DFT results

monoclinic Sr3In8Sn3 (Cm) | r2SCAN+rVV10 | magnetization M 0.00 Bohr magnetons per atom